{"compound": "VSi2", "space_group": "P6_222, hexagonal", "system": "interstitial S (S(i)) diffusion, path involves Si kick-out, forming S_Si", "method": "RPBE on rescaled r2SCAN geometries", "remark": "not checked against measurements; an unconverged hop may be higher; reaching this path from the most stable site may cost more; by separate channels that join only at a higher energy", "migration barrier for diffusion within the (001) plane (without zero-point energy) [eV]": 0.29, "migration barrier for diffusion within the (001) plane (with zero-point energy from r2SCAN) [eV]": 0.28}
{"compound": "AlTi2N", "space_group": "P6_3/mmc, hexagonal", "system": "interstitial C (C(i)) diffusion, resting state: C_N + kicked-out N", "method": "r2SCAN+rVV10 on rescaled r2SCAN geometries", "remark": "not checked against measurements; the lowest interstitial has a host atom off its site, which may take a high barrier to reach; in the undisturbed crystal it would dissolve less, bind to vacancies more strongly and perhaps move faster; reaching this path from the most stable site may cost more", "migration barrier for diffusion within the (001) plane (without zero-point energy) [eV]": 1.84, "migration barrier for diffusion within the (001) plane (with zero-point energy from r2SCAN) [eV]": 1.78}
{"compound": "Ta2AlC", "space_group": "P63/mmc", "system": "Cl migration by the interstitial mechanism", "method": "RPBE on rescaled r2SCAN geometries", "remark": "not checked against measurements", "migration barrier for diffusion within the (001) plane (without zero-point energy) [eV]": 2.18, "migration barrier for diffusion within the (001) plane (with zero-point energy from r2SCAN) [eV]": 2.16}
{"compound": "TaB2", "space_group": "P6/mmm", "system": "C migration by the interstitial mechanism", "method": "PBEsol on rescaled r2SCAN geometries", "remark": "not checked against measurements; the real crystal is probably full of vacancies, unlike this ideal one", "migration barrier for diffusion within the (001) plane (without zero-point energy) [eV]": 0.77, "migration barrier for diffusion within the (001) plane (with zero-point energy from r2SCAN) [eV]": 0.72}